## MnGa (space group P2₁3)
DFT (LDA) results
mean density of states in a window of roughly ±0.2 eV centred on E_F: 0.851 states/eV per atom
spin polarization around the Fermi energy: -42.98 %
largest single-site spin moment (m_max): 3.024 μB

## Bi₂RuFeO₆ (space group R3)
DFT-PBEsol results
remark: not the ground state
total magnetic moment per atom: 0.39 μB per atom

## Mg₃Zn₃W₂N₈ (space group Pm)
DFT-PBEsol results
V/N: 12.5 A^3/atom

## In₂AlP₂As (space group P3m1), (0001) biaxial strain, ε = -3%
GFN1-xTB (tight binding) results
elastic strain energy: 17.12 meV/atom
⟨σ_∥⟩ (tension positive): -3.826 GPa

## Rh2NiCu2Al5 (space group C2/m)
DFT-PBEsol results
cell length a: 11.56 Å
lattice constant b: 4.008 Å
lattice constant c: 6.983 Å
mass density: 6.374 g cm⁻³
mean NN distance: 2.455 Å
∠(a, c) of the conventional cell: 122.0 degrees

## Pt₂Ni₂GeSi (space group P6̄m2)
DFT-PBE results
mass density: 12.63 g cm⁻³
mean NN distance: 2.470 Å
cell length a: 4.063 Å
lattice constant c: 5.595 Å
mean Pt-site bond distance (CN = 14): 2.741 Å

## FeSb₂ (space group Pnnm), initial symmetry Pnnm
PET-OMat-S (machine-learned potential) results
formation energy from the elements: -0.03 eV/atom
experimental value: formation enthalpy -15.1 kJ/mol, or -0.0522 eV/atom (298 K)

## GaScO3 (space group R32)
MACE-MPA-0 (machine-learned potential) results
K_0: 177 GPa

## InAlPAs (space group R3m)
DFT-HSE06 results
calculated E_g (direct): 1.560 eV

## Cr2Te3 (space group P-31c)
DFT (LDA) results
remark: doubtful: it includes the strain energy of another functional's geometry
formation energy from the elements: -0.04 eV/atom

## MnS₂ (space group Fd3̄m)
DFT-PBE results
total magnetic moment per atom: 0.95 μB per atom

## Li₂AgTaO₄ (space group P6̄m2)
PET-MAD-S 1.6 (machine-learned potential) results
lowest zone-centre optic mode frequency (negative when imaginary): -94.69 cm^-1

## ZrS₂, two-dimensional (2D) nanosheet
DFT-PBE results
calculated bandgap: 1.19 eV

## ScGaAl₂N₄ (space group Cm), -1.5% uniaxial strain parallel to [010]
DFT-PBE results
directional harmonic mean hole mass ⟨1/m_h*⟩⁻¹: 1.250 m0
elastic strain energy: 2.054 meV/atom
uniaxial stress (+ tensile, − compressive): -3.760 GPa

## Nb, (001) biaxial strain, ε = -1.5%
EAM (force field) results
elastic strain energy: 6.222 meV/atom
⟨σ_∥⟩ (tension positive): -3.798 GPa

## TaZr₂GeO₈ (space group P4̄m2)
DFT-PBEsol results
formation energy from the elements: -2.75 eV/atom